{"compound": "Cr1 Ge2 Li6 Mg3 O12", "space_group": "P1", "method": "r2SCAN+U", "bulk modulus B [GPa]": 85}
{"compound": "LaRhSn", "space_group": "P-62m", "method": "r2SCAN", "bulk modulus B [GPa]": 100}
{"compound": "Al1 Ga1 P2", "space_group": "Cm", "method": "r2SCAN", "bulk modulus B [GPa]": 76}
{"compound": "Cu2GaAlO4", "space_group": "R-3m", "method": "r2SCAN", "bulk modulus B [GPa]": 181}